Computed values

Calculations on the gas-phase reaction MoO2Br2 + Si(NH2)4 → MoO(NHSi(NH2)3)(OH)Br2 (second reactant: a molecular model of an amino group; surface modeled: silicon nitride) with PBE0-D3(BJ)//ωB97X-D3(BJ) (ωB97X-V for some structures) (remark: not checked against measurements; the new group bends back onto the metal, which a surface may not allow) yield a reaction enthalpy at 298 K of -38.7 kJ/mol.

Calculations on the gas-phase reaction Zn(iPr)2 → ZnH(iPr) + propene with ωB97M-V//PBE0-D3(BJ) (remark: not checked against measurements) yield a reaction enthalpy at 298 K of 79.0 kJ/mol, a Gibbs energy of reaction at 298 K and 1 bar of 31 kJ/mol, a Gibbs energy of reaction at 500 K and 1 bar of -5 kJ/mol and a Gibbs energy of reaction at 700 K and 1 bar of -40 kJ/mol.

With PW6B95-D3(BJ)//ωB97X-D3(BJ), we obtain for gas-phase ligand exchange between MoI₄ and Al(CH₃)₂Cl to form MoClI₃ and Al(CH₃)₂I (remark: not checked against measurements) a reaction enthalpy at 298 K of 24.4 kJ/mol.

With ωB97M(2)//PBE0-D3(BJ), we obtain for the gas-phase reaction SeF2 + H2O → SeF(OH) + HF (remark: not checked against measurements) a reaction enthalpy at 298 K of -17.8 kJ/mol.

With ωB97M-V//PBE0-D3(BJ), we obtain for the gas-phase reaction AlH2(CH3) → Al(CH3) + H2 (remark: this method missed its lab check) a reaction enthalpy at 298 K of 113.1 kJ/mol.

Calculations on the gas-phase reaction Rh(Me-amd)3 + H2 → RhH(Me-amd)2 + HMe-amd (Me-amd: N,N'-dimethylacetamidinato) with PBE0-D3(BJ) (remark: not checked against measurements) yield a reaction enthalpy at 298 K of 33.1 kJ/mol and a reaction entropy at 298 K and 1 bar of 65 J/(mol K).

With PW6B95-D3(BJ)//ωB97X-D3(BJ), we obtain for gas-phase ligand exchange between PtCl₂(CO)₂ and SiH₂Cl₂ to form PtHCl(CO)₂ and SiHCl₃ (remark: not checked against measurements) a reaction enthalpy at 298 K of -68.6 kJ/mol.

Calculations on the gas-phase reaction Al(hfac)Cl2 → AlCl2 + hfac (hfac: hexafluoroacetylacetonate) with r2SCAN-D4//PBE0-D3(BJ) (remark: not checked against measurements) yield a reaction enthalpy at 298 K of 562.2 kJ/mol.

Calculations on the gas-phase reaction Al(hfac)Cl2 → Al(CF3C(O)CHCO)Cl2 + CF3 (hfac: hexafluoroacetylacetonate) with r2SCAN+rVV10//PBE0-D3(BJ) (remark: not checked against measurements) yield a reaction enthalpy at 298 K of 366.9 kJ/mol.

Calculations on the gas-phase reaction Ti(C5Me5)(OiPr)3 → Ti(C5Me5)H(OiPr)2 + Me2CO with PBE0-D3(BJ) (remark: not checked against measurements) yield a reaction enthalpy at 298 K of 186.2 kJ/mol and a reaction entropy at 298 K and 1 bar of 193 J/(mol K).

With CCSD(T)//PBE0-D3(BJ), we obtain for the gas-phase reaction Te(OiPr)2 + NH3 → Te(NH2)(OiPr) + iPrOH (remark: not checked against measurements) a reaction enthalpy at 298 K of 14.5 kJ/mol.

With CCSD(T)//PBE0-D3(BJ), we obtain for the gas-phase reaction SiI3CH3 → SiI2CH3 + I a reaction enthalpy at 298 K of 294.4 kJ/mol.

Calculations on the gas-phase reaction Zr(MeCp)(NMe2)3 → Zr(MeCp)H(NMe2)2 + MeN=CH2 with r2SCAN-D4//PBE0-D3(BJ) (remark: not checked against measurements) yield a reaction enthalpy at 298 K of 183.3 kJ/mol.

With CCSD(T)//PBE0-D3(BJ), we obtain for the gas-phase reaction GeCl3(NEtMe) → GeHCl3 + MeN=CHMe (remark: not checked against measurements) a reaction enthalpy at 298 K of 100.6 kJ/mol.

With r2SCAN-D4//ωB97X-D3(BJ), we obtain for the vapor-phase conversion of WCl₅ to W(N(CH₃)₂)Cl₄ by protonolysis with HN(CH₃)₂ (byproduct HCl) (remark: the same calculation in ωB97M-V missed its lab check on transition metals' reaction enthalpies; strong spin-orbit coupling is left out) a reaction enthalpy at 298 K of -28.3 kJ/mol.

Calculations on the gas-phase reaction AlCl₃ + HI → AlCl₂I + HCl with ωB97M-V//ωB97X-D3(BJ) yield a reaction enthalpy at 298 K of 13.5 kJ/mol, a Gibbs energy of reaction at 100 °C and 1 bar of 10.6 kJ/mol, a Gibbs energy of reaction at 200 °C and 1 bar of 10.0 kJ/mol, a Gibbs energy of reaction at 300 °C and 1 bar of 9.3 kJ/mol and a Gibbs energy of reaction at 400 °C and 1 bar of 8.7 kJ/mol.